First-principles data

At the binary-encounter-Bethe (BEB) theory on Hartree-Fock orbitals with an ωB97M-V threshold level, gaseous ReCl5 (name: rhenium pentachloride) (remark: not checked against measurements; its ionization threshold is unsure; Hartree-Fock's electronic state may differ from DFT's) shows a total electron ionization cross section at 70 eV of 18.8 Å², a total electron ionization cross section at 100 eV of 18.2 Å², a total electron ionization cross section at 200 eV of 14.4 Å², a total electron ionization cross section at 500 eV of 8.35 Å² and a total electron ionization cross section at 1000 eV of 5.04 Å².
According to binary-encounter-Bethe (BEB) theory on Hartree-Fock orbitals with an ωB97M-V threshold, gaseous Sb(CF3)2 (name: bis(trifluoromethyl)antimony) (remark: not checked against measurements) has a total electron ionization cross section at 70 eV of 11.0 Å², a total electron ionization cross section at 100 eV of 11.6 Å², a total electron ionization cross section at 200 eV of 10.5 Å², a total electron ionization cross section at 500 eV of 6.86 Å² and a total electron ionization cross section at 1000 eV of 4.36 Å².
At the binary-encounter-Bethe (BEB) theory on Hartree-Fock orbitals with an ωB97M-V threshold level, gaseous COI2 (name: diiodooxocarbon) (remark: not checked against measurements) shows a total electron ionization cross section at 70 eV of 12.3 Å², a total electron ionization cross section at 100 eV of 11.6 Å², a total electron ionization cross section at 200 eV of 8.78 Å², a total electron ionization cross section at 500 eV of 5.00 Å² and a total electron ionization cross section at 1000 eV of 2.99 Å².
At the binary-encounter-Bethe (BEB) theory on Hartree-Fock orbitals with an ωB97M-V threshold level, gaseous AsH2(NEtMe) (name: (ethylmethylamino)arsine) (remark: not checked against measurements) shows a total electron ionization cross section at 70 eV of 15.0 Å², a total electron ionization cross section at 100 eV of 14.4 Å², a total electron ionization cross section at 200 eV of 11.2 Å², a total electron ionization cross section at 500 eV of 6.50 Å² and a total electron ionization cross section at 1000 eV of 3.91 Å².